First-principles data

Br₂HTl (No. 140) / PET-OMat-S (machine-learned potential) (remark: without LO-TO splitting) / highest phonon wavenumber at q = 0 (without LO–TO splitting) 831 cm⁻¹
CoHgNi₂ (No. 123) / PET-OMat-S (machine-learned potential) (remark: without LO-TO splitting) / highest phonon wavenumber at q = 0 (without LO–TO splitting) 243 cm⁻¹